Simulation summary

LDA gives Co3 Si4 V1 in R3 a formation energy from the elements of -0.58 eV per atom. RPA@PBEsol predicts that Pd1 Ru1 Sc2 in P4/mmm (remark: doubtful: it includes the strain energy of another functional's geometry) has a formation energy from the elements of -0.82 eV per atom. PBEsol gives In3 S3 Sb1 in Cm a formation energy from the elements of -0.35 eV per atom. vdW-DF2 predicts that Br4 I2 Ir1 Li1 Rb2 in C2/m has a formation energy from the elements of -1.36 eV per atom. PET-MAD-S 1.6 (machine-learned potential) gives Ag2 Au1 Cu3 In3 Y3 in Imm2 a formation energy from the elements of -0.43 eV per atom. vdW-DF-cx gives Al2 N1 in R-3m (remark: doubtful: it includes the strain energy of another functional's geometry) a formation energy from the elements of -0.75 eV per atom. In experiments on Li2SiF6 (P321), the formation enthalpy is -2880 kJ/mol (298.15 K). PET-MAD-S 1.6 (machine-learned potential) gives Li2SiF6 in P-31m a formation energy from the elements of -3.37 eV per atom. r2SCAN predicts that Si3 Ti2 in Fdd2 has a formation energy from the elements of -0.50 eV per atom. HSE06 predicts that As1 Sc1 Se3 in P21/m has a formation energy from the elements of -0.99 eV per atom. PET-OMat-S (machine-learned potential) gives Ag1 S2 Sc1 in P3m1 a formation energy from the elements of -1.22 eV per atom. PET-MAD-S 1.6 (machine-learned potential) gives S1 Se2 Sn2 Te1 Zn2 in Pmm2 a formation energy from the elements of -0.36 eV per atom. r2SCAN gives Ga2Te2S in Cc a formation energy from the elements of -0.55 eV per atom.